## La4In2N in I4/mmm
r2SCAN+rVV10 results
density: 6.29 g/cm³
energy above competing phases: 125 meV/atom
cohesive energy: 4.68 eV/atom
states at Fermi level: 0.53 per eV per atom

## (0001)-oriented Na6MnTe4 surface in P6_3mc
r2SCAN+rVV10 results
surface energy: 0.39 J/m²

## (10-12)-oriented SrLa4Si3O13 surface in P6_3
r2SCAN results
surface energy: 1.11 J/m²

## AsSe2 in C2/m
rev-vdW-DF2 results
net moment: 0.00 μB per atom

## Nb4NiGa in P4/mcc, (211) surface, no spin
r2SCAN results
surface energy: 2.38 J/m²

## zincblende MgSe, substitutional ruthenium impurity at the magnesium site (Ru_Mg)
r2SCAN+rVV10, against HSE06's band edges results
defect's donor level, below the conduction-band bottom: 2.29 eV
defect's acceptor level, above the valence-band top: 2.81 eV
defect's deepest level, from the nearer band edge: 1.38 eV

## In2SiTe4 in I-4
r2SCAN+rVV10 results
density: 5.10 g/cm³
energy above competing phases: 248 meV/atom
cohesive energy: 2.97 eV/atom

## MgPtAl2 in Cmcm
r2SCAN results
energy of formation: -0.77 eV per atom

## Ta3AlC2 in P6_3/mmc
HSE06 results
computed band gap: 0.00 eV

## GdNi2Al in P63/mmc
r2SCAN results
density: 7.46 g/cm³
energy above competing phases: 4 meV/atom
cohesive energy: 4.75 eV/atom
states at Fermi level: 0.56 per eV per atom

## ZnIn2Te4 in I-4
r2SCAN+rVV10 results
density: 5.72 g/cm³
energy above competing phases: -17 meV/atom
cohesive energy: 2.90 eV/atom
experiment: density 5.83 g/cm³ (defect chalcopyrite)

## SrZrO3 in Pnma, (010) surface
r2SCAN+rVV10 results
remark: from the mean of two faces 1.6 eV apart; about 1.6 eV more on a face of like energy
semilocal electron affinity: 0.93 eV
semilocal ionisation energy: 5.22 eV

## (013)-oriented Ti3Mo3B4 surface in Amm2
r2SCAN results
surface energy: 3.33 J/m²

## CaTi3O in Cmcm
PBEsol results
volume: 18.1 Å³ per atom

## antiperovskite Nd3InN in Pm-3m, (100) surface
RPBE results
adsorption energy of N by RPBE: -1.49 eV

## Zr2GeN in P63/mmc
r2SCAN results
volume: 15.9 Å³ per atom

## Ba4LaS5 in I4/m
r2SCAN+rVV10 results
computed band gap: 0.00 eV

## Fe7Al3 in C2/m
r2SCAN results
elongation of the equilibrium shape: 1.011
flatness of the equilibrium shape: 1.01
share of the equilibrium shape on its main form of face: 29 %
mean surface energy of the equilibrium shape: 2.14 J/m²
formation energy of a 5 nm particle: 0.035 eV per atom
sphericity of the equilibrium shape: 0.94

## ordered Hg0.125Zn0.875O2 in R-3
r2SCANh results
computed band gap: 3.24 eV

## CrZr2O6 in P-1
r2SCAN+U results
net moment: 0.22 μB per atom

## Al2GeSe in I-42d
derived from HSE06, and from the study of doping limits (r2SCAN, against HSE06's band edges) results
span between the two doping limits: 1.14 eV

## NiAs-type CoSb in P6_3/mmc
r2SCAN results
shear modulus: 76 GPa
Young's modulus: 185 GPa

## chalcopyrite CuBSe2
r2SCAN results
energy of formation: -0.19 eV per atom

## NbS2Br2 in C2/m
r2SCAN+rVV10 results
volume: 24.3 Å³ per atom